Calculated properties

compound & space group & theory & result \\
\hline
orthorhombic La2CuGa & Pmmn, #59 & r2SCAN meta-GGA & magnitude of CQ(Cu) 18.9 MHz; position of the highest-frequency peak in the copper NQR spectrum 9.50 MHz; Vzz(Ga) -1.80 ×10²¹ V/m²; EFG asymmetry parameter η at the Ga site 0.20; magnitude of CQ(Ga) 7.43 MHz; position of the highest-frequency peak in the gallium NQR spectrum 3.74 MHz \\
Zr2MnAg & P4/mmm & r2SCAN meta-GGA & magnitude of CQ(Mn) 14.5 MHz; position of the highest-frequency peak in the manganese NQR spectrum 4.35 MHz; Vzz(Ag) -6.96 ×10²¹ V/m²; EFG asymmetry parameter η at the Ag site 0.00 \\
RbAg2BiCl6 & R3 & r²SCAN+rVV10 & magnitude of CQ(Bi) 42.0 MHz; position of the highest-frequency peak in the bismuth NQR spectrum 7.00 MHz \\
Sr6ZnIn & I4/mmm & r2SCAN meta-GGA & magnitude of CQ(In) 38.1 MHz; position of the highest-frequency peak in the indium NQR spectrum 6.35 MHz \\
orthorhombic CsTaB2O6 & Pmn21, #31 & r2SCAN meta-GGA & magnitude of CQ(Ta) 1331 MHz; position of the highest-frequency peak in the tantalum NQR spectrum 284 MHz; Vzz(B) 2.51 ×10²¹ V/m²; EFG asymmetry parameter η at the B site 0.24; magnitude of CQ(B) 2.46 MHz; position of the highest-frequency peak in the boron NQR spectrum 1.24 MHz \\
orthorhombic BaAlGe3 & Fmm2, #42 & r2SCAN meta-GGA & magnitude of CQ(Al) 0.399 MHz; position of the highest-frequency peak in the aluminum NQR spectrum 0.109 MHz \\
monoclinic Sr2CaMoO6 & C2/m, #12 & r2SCAN meta-GGA & magnitude of CQ(Ca) 1.40 MHz; position of the highest-frequency peak in the calcium NQR spectrum 0.299 MHz; Vzz(Mo) 1.34 ×10²¹ V/m²; EFG asymmetry parameter η at the Mo site 0.75; magnitude of CQ(Mo) 0.710 MHz; position of the highest-frequency peak in the molybdenum NQR spectrum 0.196 MHz \\
La4GeBi2 & I-42d & r²SCAN+rVV10 & magnitude of CQ(Ge) 30.3 MHz; position of the highest-frequency peak in the germanium NQR spectrum 5.05 MHz; Vzz(Bi) -15.8 ×10²¹ V/m²; EFG asymmetry parameter η at the Bi site 0.85; magnitude of CQ(Bi) 161 MHz; position of the highest-frequency peak in the bismuth NQR spectrum 25.1 MHz \\